* reaction Rh(hfac)(CO)2(g) + 7/2 N2O(g) → Rh(s) + 5/2 CF2O(g) + 1/2 CO2(g) + 4 CO(g) + 7/2 N2(g) + HF(g), hfac: hexafluoroacetylacetonate: optB88-vdW//rev-vdW-DF2 (remark: this method missed its lab check, putting depositions too far uphill) ZPE-uncorrected reaction energy (electronic energies only) -5.03 eV, Gibbs free energy of reaction at 200 °C and 1 bar partial pressure of each gas -10.83 eV, Gibbs free energy of reaction at 300 °C and 1 bar partial pressure of each gas -11.92 eV, Gibbs free energy of reaction at 400 °C and 1 bar partial pressure of each gas -13.02 eV
* reaction MoOCl4(g) + 1/2 (CH3)3CNH2(g) → Mo(s) + 1/2 CH3CN(g) + CO(g) + 4 HCl(g): rev-vdW-DF2 (remark: this method missed its lab check, putting depositions too far uphill) ZPE-uncorrected reaction energy (electronic energies only) 3.95 eV, Gibbs free energy of reaction at 200 °C and 1 bar partial pressure of each gas 0.75 eV, Gibbs free energy of reaction at 300 °C and 1 bar partial pressure of each gas 0.18 eV, Gibbs free energy of reaction at 400 °C and 1 bar partial pressure of each gas -0.38 eV
* the reaction Ru(acac)2(CO)2(g) + 2 SiH(CH3)3(g) → Ru(s) + 2 SiH3OC(CH3)(CHC(CH3)(O))(g) + 7/2 C2H4(g) + CO2(g), acac: acetylacetonate: RPBE//rev-vdW-DF2 (remark: this method missed its lab check, putting depositions too far uphill) ZPE-uncorrected reaction energy (electronic energies only) 4.50 eV, Gibbs free energy of reaction at 200 °C and 1 bar partial pressure of each gas 1.73 eV, Gibbs free energy of reaction at 300 °C and 1 bar partial pressure of each gas 1.24 eV, Gibbs free energy of reaction at 400 °C and 1 bar partial pressure of each gas 0.75 eV
* the reaction IrH(CO)4(g) → Ir(s) + 4 CO(g) + 1/2 H2(g): rev-vdW-DF2 (remark: this method missed its lab check, putting depositions too far uphill) ZPE-uncorrected reaction energy (electronic energies only) 2.59 eV, Gibbs free energy of reaction at 200 °C and 1 bar partial pressure of each gas 0.12 eV, Gibbs free energy of reaction at 300 °C and 1 bar partial pressure of each gas -0.35 eV, Gibbs free energy of reaction at 400 °C and 1 bar partial pressure of each gas -0.81 eV